Computed values

- YbIr, (110) film, about 12 Å thick, with Pd for the outermost Ir: PBEsol (remark: doubtful) density of states within about 0.2 eV of the Fermi level 0.457 states/eV per atom
- VFe<sub>2</sub>Pt<sub>3</sub>, film with its surfaces parallel to the (110) planes, about 8 Å thick ({110} on the underlying tetragonal axes), with Mn for the outermost Fe: PBEsol (remark: doubtful) density of states within about 0.2 eV of the Fermi level 0.903 states/eV per atom, spin polarisation near the Fermi level -16.69 %, largest spin moment on one atom 4.001 μB
- TaRuCu<sub>2</sub> [I4/mmm, #139]: PBEsol density of states within about 0.2 eV of the Fermi level 0.394 states/eV per atom, mean Fermi velocity 4.434 10⁵ m/s, shear modulus (Hill average) 76.97 GPa, Young's modulus (Hill average) 207.5 GPa, elastic constant C11 309.3 GPa, elastic constant C12 242.2 GPa
- In3B2PAs4 [Imm2], (100) surface, 7.6 Å film: mBEEF density of states within about 0.2 eV of the Fermi level 0.093 states/eV per atom
- NbNi (1 1 0) [P4/mmm, #123], 7.6 Å film: PBEsol density of states within about 0.2 eV of the Fermi level 1.341 states/eV per atom
- W<sub>2</sub>Si (0 1 0) [Fddd, #70], 4.2 Å film: r²SCAN+SOC density of states within about 0.2 eV of the Fermi level 0.588 states/eV per atom
- ScZr<sub>2</sub>Zn<sub>5</sub> (1 0 0) [I4/mmm, #139], 4.4 Å film: HSE06 density of states within about 0.2 eV of the Fermi level 0.699 states/eV per atom
- PtHg, film with its surfaces parallel to the (110) planes, about 8 Å thick: r2SCAN density of states within about 0.2 eV of the Fermi level 0.321 states/eV per atom
- FePt [C2/m, #12]: PBEsol+SOC density of states within about 0.2 eV of the Fermi level 0.847 states/eV per atom, largest spin moment on one atom 2.814 μB, largest orbital moment on one atom, in size 0.059 μB [measured: FePt (CuAuI type, P4/mmm): ordered moment = 2.8 μB (for Fe, 300 K, ordered, moment parallel to c, neutron diffraction)]
- NiCu3Al3 [R3m]: optPBE-vdW density of states within about 0.2 eV of the Fermi level 0.333 states/eV per atom
- Ba<sub>5</sub>Mg<sub>4</sub>Ga (1 0 1) [P4/mmm, #123], 8.1 Å film: HSE06 (remark: doubtful) density of states within about 0.2 eV of the Fermi level 0.950 states/eV per atom
- ScHfCo2 [P4/mmm]: PBEsol+SOC density of states within about 0.2 eV of the Fermi level 0.535 states/eV per atom, largest spin moment on one atom 0.763 μB, largest orbital moment on one atom, in size 0.046 μB
- RhAuGa<sub>3</sub> (1 1 0) [C2/m, #12], 4.4 Å film: PBEsol density of states within about 0.2 eV of the Fermi level 0.370 states/eV per atom
- Hf3Ru2Ni [P4/mmm], (110) surface, 11.3 Å film: HSE06 density of states within about 0.2 eV of the Fermi level 0.539 states/eV per atom
- TaFe<sub>2</sub>Pt (1 0 0) [I-4m2, #119], 5.6 Å film: PBEsol density of states within about 0.2 eV of the Fermi level 1.180 states/eV per atom, spin polarisation near the Fermi level -43.41 %, largest spin moment on one atom 2.757 μB
- ScAgGa [P6<sub>3</sub>/mmc, #194]: r2SCAN density of states within about 0.2 eV of the Fermi level 0.654 states/eV per atom
- HfVGa (1 0 0) [P4/nmm, #129], 7.4 Å film: HSE06 density of states within about 0.2 eV of the Fermi level 0.780 states/eV per atom
- Sc<sub>5</sub>ZrRh<sub>4</sub> (1 1 0) [P4/mmm, #123], 6.8 Å film: HSE06 (remark: doubtful) density of states within about 0.2 eV of the Fermi level 0.584 states/eV per atom
- Sc<sub>3</sub>IrGa<sub>2</sub>Al<sub>3</sub> (10-10) [P-62m, #189], 11.5 Å film: PBEsol density of states within about 0.2 eV of the Fermi level 0.672 states/eV per atom
- HfZr3Pd2 [P4mm], (110) surface, 9.3 Å film: r2SCAN density of states within about 0.2 eV of the Fermi level 0.838 states/eV per atom
- Sc<sub>6</sub>CN<sub>2</sub>, film with its surfaces parallel to the (100) planes, about 14 Å thick (on the ordered crystal's own axes), with Al for the outermost Sc: HSE06 density of states within about 0.2 eV of the Fermi level 0.348 states/eV per atom
- Zr<sub>2</sub>TiC<sub>2</sub> (0 1 0) [C2/m, #12], 9.3 Å film: r²SCAN+SOC density of states within about 0.2 eV of the Fermi level 0.401 states/eV per atom
- MgPtSn [P-62m, #189]: LDA density of states within about 0.2 eV of the Fermi level 0.319 states/eV per atom
- YZrCo2 [P4/mmm], (110) surface, 4.5 Å film: HSE06 (remark: doubtful) density of states within about 0.2 eV of the Fermi level 0.417 states/eV per atom